First-principles data

ScInAl2N4 [Pm]; PET-OMAD-S (machine-learned potential) (remark: doubtful: the cell and its end members may not have kept one structure); energy of mixing from InAlN2 and ScAlN2 in the Pmn21 structure: 18.05 meV/atom